Calculated properties

LaZn11Al in C2/m by r²SCAN → C_abs/V of a small sphere in water (400–700 nm) 8.1 μm²/μm³, C_abs/V of a small sphere in water (700–1350 nm) 2.7 μm²/μm³
Rb2UAs2S6 in C2/m by r²SCAN+rVV10 → energy above the convex hull 94 meV per atom, cohesive energy 3.90 eV per atom, mass density 3.86 g/cm^3, formation enthalpy with spin-orbit coupling -0.978 eV per atom
TbNi3Ga2 in P6/mmm by r²SCAN → Tb 5d PDOS at E_F (states/eV/Tb atom) 0.53, Ni 3d PDOS at E_F (states/eV/Ni atom) 0.42, Ga 4s PDOS at E_F (states/eV/Ga atom) 0.026, Ga 4p PDOS at E_F (states/eV/Ga atom) 0.31
Mn3V2Si3O12 in P-1 by r²SCAN+U → width of the fully spin-polarized energy window below the VBM 2.36 eV, conduction band edge splitting ΔE_c between spin channels 1.28 eV
Mg3Mn4S8 in C2/m by r²SCAN → shear modulus of elasticity 43.9 GPa, E-modulus 109 GPa, Poisson's coefficient ν 0.24, mass density 3.37 g/cm^3, modulus of hydrostatic compression 71.1 GPa, A_U 0.00
Ba2CrHfO6 in I4/mmm by r²SCAN+U → average volume of barium atoms by Bader partitioning 20.7 Å³, average volume of chromium atoms by Bader partitioning 6.9 Å³, average volume of hafnium atoms by Bader partitioning 9.8 Å³, average volume of oxygen atoms by Bader partitioning 12.3 Å³
Rh2GaAl8 in C2/m by r²SCAN → Re(ε) at 633 nm 4.0, imaginary part of the dielectric constant at a wavelength of 633 nm 35
Sr2Pt3AlGe4 in P-4m2 by r²SCAN → Drude plasma frequency 4.83 eV, v_F,rms 7.12 ×10⁵ m/s, ρ·λ 15.4 ×10⁻¹⁶ Ω m², minimum plasma energy ħω_p 3.44 eV, maximum plasma energy ħω_p 5.39 eV, ρλ along the most favorable axis 12.6 ×10⁻¹⁶ Ω m²
Co2VSe4 in Cm by r²SCAN → magnetic moment at the V site 1.42 μ_B
Ag2Ni2TeO6 in C2/m by r²SCAN+U (remark: elastically unstable) → C44 -6.6 GPa, C55 3.4 GPa, C66 70.9 GPa, C15 -4.1 GPa, C25 -2.4 GPa, C35 -5.1 GPa
Ba2Ca2Bi3 in C2/m by r²SCAN+rVV10 shifted to the HSE06 gap → refractive index n_b at 589 nm 3.70, 589 nm refractive index for polarization 58° off the c-axis 3.86, refractive index at 589 nm for light polarized at 20° to a 3.97
VNi4Pt in F-43m by r²SCAN → D(E_F) with spin-orbit interaction 0.63 per eV per atom, cohesive energy per atom with spin-orbit coupling (SOC) 4.84 eV per atom
C10H12Cl2CuN4O2 in P-1 by r²SCAN+rVV10 → C45 3.1 GPa, C46 1.7 GPa, C56 0.7 GPa
CsNiPO4·6H2O in F-43m by r²SCAN+U → magnetic moment per atom 0.1 Bohr magnetons per atom
AgAu6In in Amm2 by r²SCAN → electric field gradient V_zz at Ag 2.21 ×10²¹ V/m², (V_xx − V_yy)/V_zz at the Ag site 0.94, electric field gradient V_zz at In -1.17 ×10²¹ V/m², (V_xx − V_yy)/V_zz at the In site 0.17, magnitude of C_Q(In) 21.9 MHz, highest NQR transition frequency for In 3.63 MHz
C13H13AgN4O3S in P-1 by r²SCAN+rVV10 → band gap pressure coefficient -128 meV/GPa, calculated hydrostatic deformation potential of the gap (dE_g/dlnV) 1.98 eV, calculated volume deformation potential of the minimum direct band gap 1.83 eV, modulus of hydrostatic compression 15.5 GPa
Hf2TiRh in P4/mmm by r²SCAN → R(450 nm) 41 %, R(550 nm) 52 %, R(633 nm) 61 %, R(650 nm) 62 %
Ca2RhIrZn in Imm2 by r²SCAN → ΔE_f -0.5 eV per atom
LaPdGe3 in P2/m by r²SCAN → unscreened Drude plasma energy 3.72 eV, minimum principal-axis bare plasma energy ħω_p,min 2.29 eV, lowest volume plasmon energy E_p 14.08 eV, solar absorptance at zero transmittance 45 %, visible light transmission (VLT) through a 10 nm film 24 %, spectral extent of optical hyperbolicity 0.00 eV
LiNpCl6 in R-3 by r²SCAN+rVV10 shifted to the HSE06 gap → calculated absorption threshold measured from the band-gap energy 0.04 eV, threshold energy for direct absorption of 10 per micrometer 3.54 eV, α at 589 nm (direct transitions only) 0.00 per μm, theoretical maximum power conversion efficiency of a 0.5 μm thick solar cell from direct absorption 7.8 %
Hf2CP in R-3m by r²SCAN → electronic density of states at the Fermi level N(E_F) 0.29 per eV per atom
TiNi6Zn5 in P2/m by r²SCAN → R(450 nm) 54 %, R(550 nm) 60 %, R(633 nm) 61 %, R(650 nm) 60 %
Sc3Pd4In in R-3m by r²SCAN → average volume of scandium atoms by Bader partitioning 10.6 Å³, average volume of palladium atoms by Bader partitioning 22.7 Å³, average volume of indium atoms by Bader partitioning 18.8 Å³
GdScS2I2 in Pmm2 by r²SCAN+rVV10 → 5p-projected electron count per I site in the occupied bands 5.3, DOS-weighted average of E − E_VBM over occupied I 5p states -1.34 eV
K2IF7 in C2/c by r²SCAN → magnitude of C_Q(I) 104 MHz, highest NQR transition frequency for I 28.7 MHz
FrRhH4 in C2/c by r²SCAN → c-axis hole effective mass 0.57 m_e, m_h* normal to the bc plane 41 m_e
BaCuCm2O5 in P4/mbm by r²SCAN → NN Cu–O separation 1.93 Å, minimum Cm–O interatomic distance 2.31 Å, NN Ba–O separation 2.91 Å
LiPb2GaCl6 in R3 by r²SCAN+rVV10 → energy above the convex hull 118 meV per atom, cohesive energy 3.25 eV per atom, mass density 4.21 g/cm^3, formation enthalpy with spin-orbit coupling -1.317 eV per atom
LiCa2NpN4 in I4/mmm by r²SCAN → calculated spin-orbit-corrected direct band-gap energy 0.13 eV
antiperovskite Ti3TlN by r²SCAN → 3d-projected electron count per Ti site in the occupied bands 2.8, normalized first moment of the occupied Ti 3d projected density of states about E_F -2.08 eV, 6s-projected electron count per Tl site in the occupied bands 1.3, normalized first moment of the occupied Tl 6s projected density of states about E_F -8.26 eV, 6p-projected electron count per Tl site in the occupied bands 2.7, normalized first moment of the occupied Tl 6p projected density of states about E_F -2.80 eV
La3Pd12Sn in P4/mmm by r²SCAN → nearest-neighbour spacing d(Pd–Pd) 2.79 Å, NN Pd–Sn separation 2.79 Å, NN La–Pd separation 2.95 Å
Cr2MoO8 in Cmm2 by r²SCAN+U+rVV10 → energy above the convex hull 122 meV per atom, mass density 3.79 g/cm^3